At the optB88-vdW//rev-vdW-DF2 level, the reaction CH3OH* → CH3* + OH* on Mo(321) precovered with 2.7 CH2CHCH2 per nm² (1.11 nm² cell) (remark: the same calculation in rev-vdW-DF2 missed its lab check on clean surfaces' barriers; a structure isn't fully relaxed; any barrier to entering the layer is left out) shows an energy of the transition state relative to the gas-phase reactant of 0.01 eV.

According to RPBE//rev-vdW-DF2, the elementary step CH₃CH₂I* ⟶ C₂H₅* + I* on an Ir(111) surface precovered with hexafluoroacetylacetonate at 1.9 nm⁻² (1.61 nm² cell, hfac: hexafluoroacetylacetonate) (remark: any barrier to entering the layer is left out; further bonds break past the saddle) has an energy of the transition state relative to the gas-phase reactant of 0.74 eV.

At the optB88-vdW//rev-vdW-DF2 level, the elementary step CH₃CH(CH₃)OH* ⟶ CH₃CH(CH₂)OH* + H* on a Ru(0001) surface precovered with hexafluoroacetylacetonate at 1.3 nm⁻² (1.59 nm² cell, hfac: hexafluoroacetylacetonate) (remark: the same calculation in rev-vdW-DF2 missed its lab check on clean surfaces' barriers; any barrier to entering the layer is left out) shows an energy of the transition state relative to the gas-phase reactant of -0.87 eV.

According to rev-vdW-DF2, the elementary step (CH₃)₃CNH₂* → CH₃C(CH₂)(CH₃)NH₂* + H* on CO-covered Rh(111) with 7.9 preadsorbed CO per nm² (in-plane cell area 1.01 nm²) (remark: this method missed its lab check on clean surfaces' barriers; any barrier to entering the layer is left out) has an energy of the transition state relative to the gas-phase reactant of -1.06 eV.

At the optB88-vdW//rev-vdW-DF2 level, the reaction RhF6* → RhF5* + F* on Si-terminated MnP-type RhSi(011) (axes b < a < c) precovered with 10.1 F per nm² (in-plane cell area 1.58 nm²) (remark: the same calculation in rev-vdW-DF2 missed its lab check on clean surfaces' barriers; the layer has a lower arrangement that the search missed; the saddle has no imaginary mode on a rigid slab; a structure isn't fully relaxed; the surface itself rearranges; the layer rearranges into a higher form than its reference, and a lower one may exist; may include a further rebuilding of the surface; any barrier to entering the layer is left out) shows an energy of the transition state relative to the gas-phase reactant of -5.57 eV.

According to rev-vdW-DF2, decomposition of Ti(C₆H₆)₂* to Ti(C₆H₆)* + C₆H₆* on C54-structured TiSi₂(111) with Si termination and a precoverage of 13.2 H/nm² (in-plane cell area 1.82 nm²) (remark: this method missed its lab check on clean surfaces' barriers; the layer has a lower arrangement that the search missed; the surface itself rearranges; counts from the reactant's rearranged layer; the search may have missed a lower arrangement of the layer; may include a further rebuilding of the surface; any barrier to entering the layer is left out; DFT didn't follow the whole path; the saddle is mainly another motion than the bond's breaking) has an energy of the transition state relative to the gas-phase reactant of -0.12 eV.